r²SCAN+U run on BiFeO3 [P4mm] finished: NN Fe–O separation = 1.83 angstrom, NN Bi–O separation = 2.30 angstrom